HSE gives the W_In-H complex near the amorphous Al2O3/bixbyite In2O3(001) interface (in bixbyite In2O3, 6.6 Å from interface 1) (remark: one site in one model; shallow levels aren't counted; the passivant doesn't stay bonded at the defect) a stable charge with the Fermi level at the VBM of bixbyite In2O3 of 4 e and a stable charge with the Fermi level at the CBM of bixbyite In2O3 of 3 e.